Computed values

1. Co (I4/mmm, No. 139): PBEsol+SOC net magnetization 1.69 μ_B/atom; vs observed: Co (P63/mmc): saturation moment per atom 1.71 μB (298 K)
2. MgCrPCl (R3m): PBE+D3(BJ) net magnetization 1.00 μ_B/atom
3. VFeP8 (C2/c): DFT (PBE) net magnetization 0.14 μ_B/atom
4. L12 Fe3Ge, uniaxial strain ∥ [110]: -1.5%: DFT (PBE) net magnetization 1.57 μ_B/atom; vs observed: unstrained Fe3Ge (cubic, Pm-3m): saturation moment per atom 1.65 μB
5. IrCo2Ni intermetallic (P4/mmm, No. 123): DFT (PBE) net magnetization 1.01 μ_B/atom
6. Mn2NiSi (F-43m), on the lattice of Mn2RuSi: r2SCAN meta-GGA net magnetization 2.02 μ_B/atom
7. CoAg (R-3m), +1.5% uniaxial strain along [0001]: DFT (PBEsol) net magnetization 0.85 μ_B/atom
8. iron cobalt oxide (FeCoO2) (P3m1, No. 156): r2SCAN meta-GGA net magnetization 1.75 μ_B/atom